Simulation summary

Task: estimate the r2SCAN meta-GGA result for the (110) surface plane of Ca$_3$MgIn (space group Cmcm) (top layer Ca, then Mg, Ca and In).
Answer: work function Φ 3.02 eV

Q: What does r2SCAN with HSE06 band edges give for lithium on the beryllium site in chalcopyrite beryllium silicon nitride (remark: further charges may be stable)?
A: The full width at half maximum of the emission band at room temperature for electron capture at charge 0 is 0.66 eV.

Q: What does r2SCAN with HSE06 band edges give for nitrogen on the tellurium site in Zn$_5$TeSe$_4$ (space group I$\bar{4}$m2) (defect formation energy minimized over growth conditions)?
A: The defect formation energy E^f for a mid-gap Fermi level is 1.47 eV.

Q: What does r2SCAN meta-GGA give for the (331) surface plane of PtIn$_6$Ga$_2$O$_8$ (space group Fm$\bar{3}$m) (top layer In$_2$O (out of In$_3$GaO), then a half-occupied layer of O, 2 O, InGa (out of In$_3$GaO) and Pt, from the bulk band edges)?
A: The electron affinity is 3.85 eV.

Q: What does HSE06 hybrid DFT give for nitrogen on the oxygen site in beta-calcium orthosilicate (space group P2$_1$/c) (on the 4e position, fractional coordinates 0.33, 0.75, 0.31)?
A: The (+2/+1) thermodynamic transition level above the valence band edge is 0.90 eV, the (+2/+1) thermodynamic transition level below the conduction band edge is 5.74 eV, the (+1/0) thermodynamic transition level above the valence band edge is 1.41 eV, the donor ionization energy (+1/0) is 5.23 eV, the acceptor ionization energy (0/-1) is 2.46 eV and the (0/-1) thermodynamic transition level below the conduction band edge is 4.18 eV.

Task: estimate the r2SCAN meta-GGA result for the (0001) surface plane of Nb$_2$RhAl$_3$ (space group P6$_3$/mmc) (top layer 3 Al, then Nb).
Answer: work function Φ 4.40 eV

Task: estimate the r2SCAN with HSE06 band edges result for hydrogen at an interstitial site in Sr$_3$Al$_2$P$_4$ (space group C2/c) (defect formation energy minimized over growth conditions).
Answer: defect formation energy E^f for a mid-gap Fermi level 1.31 eV

Task: estimate the r2SCAN with HSE06 band edges result for carbon on the arsenic site in Ga$_4$AsP$_3$ (space group P$\bar{4}$3m).
Answer: acceptor ionization energy (0/-1) 0.05 eV and (0/-1) thermodynamic transition level below the conduction band edge 1.89 eV

Q: What does r2SCAN+rVV10 give for the (210) surface plane of InGa$_3$Sb$_4$ (space group P$\bar{4}$3m) (top layer a half-occupied layer of InGa, then Sb, from the bulk band edges)?
A: The ionization energy is 4.56 eV.

Task: estimate the r2SCAN+rVV10 result for the (100) surface plane of La$_3$Si$_3$Cl$_2$ (space group C2/m) (top layer Cl, then Cl).
Answer: direction-averaged surface stress (tensile positive) 0.3 N/m

Q: What does r2SCAN meta-GGA give for the (110) surface plane of A15 Ta$_3$Au (top layer a half-occupied layer of Au, then Ta)?
A: The perpendicular relaxation of the outermost gold atoms away from the slab's central plane is -0.24 Å.

Task: estimate the r2SCAN meta-GGA result for the (101) surface of HfTi2Pt4Sb4 (space group I-42m) (ending in Sb over Pt and, on the other side, ending in Pt over Sb).
Answer: average surface energy of the two slab faces 1.40 J/m^2 and mean direction-averaged surface stress (tensile positive) 1.2 N/m

Q: What does r2SCAN meta-GGA give for the (100) surface plane of half-Heusler YbPtSb (top layer a half-occupied layer of Pt, then YbSb)?
A: The γ$_{surf}$ is 1.05 J/m^2.

Task: estimate the r2SCAN with HSE06 band edges result for terbium on the lithium site in Li$_2$MgSi (space group P$\bar{4}$3m) (Wyck. 4e, frac. coords 0.23 0.23 0.23, defect's lowest-energy growth limit) (remark: further charges may be stable).
Answer: defect formation energy E^f for a mid-gap Fermi level 1.73 eV

Task: estimate the HSE06 hybrid DFT result for the (121) surface plane of distorted inverse spinel lithium copper vanadate (top layer O, then a half-occupied layer of Li and 3 O, from the bulk band edges).
Answer: electron affinity 4.50 eV

Q: What does HSE06 hybrid DFT give for the (010) surface of C2H7N4NaO2 (space group Pnma) (ending in 2 H over O and H, from the bulk band edges)?
A: The ionization energy is 6.43 eV.